Computed values

When the ligand transfer O* + BF3 → O-BF2* + F*, which hands F to a top Zn atom (originally bonded to 3 O) on pristine wurtzite ZnO(10$\bar{1}$0) (lateral cell area of 1.34 nm²) is calculated with r²SCAN+rVV10, the r(F-Zn) at the TS, bond formed is 1.95 Å, the r(B-O) at the TS, bond formed is 1.38 Å, the interatomic B-F distance in the activated complex (bond cleaved by the reaction) is 2.16 Å and the lower limit of the imaginary vibrational frequency at the transition state is 111 cm-1.